DFT (PBEsol) predicts that Ga$_2$AlPAs$_2$ in Pm (+2% (001) biaxial strain) has an atomic volume of 22.6 Å³ per atom. HSE06@PBE predicts that a sheet of ZrSnS4 has an ionisation energy of 7.12 eV. DFT-LDA gives calcium tin oxide in R3m (P = 16 GPa) a volume change of -8.352 %. AM05 predicts that Hf4Nb in P-3m1 (at 1.5 GPa) has a mean density of states in a window of roughly ±0.2 eV centred on E$_F$ of 0.895 states/eV per atom. DFT (r2SCAN) predicts that Ti$_2$NbGe$_6$ in C222 (-1% (010) biaxial strain) has an a-axis length of 4.893 Å, a cell parameter along the b axis of 8.587 Å, a cell length c of 6.703 Å, a ρ$_{calc}$ of 7.364 g/cm3, a mean nearest-neighbor separation of 2.640 Å and a minimum first-shell distance around Ge of 2.631 Å. DFT (r2SCAN) predicts that Pb$_3$Ti$_2$O$_7$ in I4/mmm (in the unit cell of Pb$_3$Zr$_2$O$_7$) has a mean nearest-neighbor separation of 2.157 Å and an average of the 6 shortest interatomic distances from the Ti site of 2.027 Å. DFT (PBE) predicts that WMoSTe$_3$ in P3m1 (remark: doubtful: the gap is so narrow that the bands may be inverted) has an electron band mass of 0.83 mₑ. DFT (PBEsol) gives a 2D slab of InGaSSe (remark: doubtful) an EA of 4.44 eV.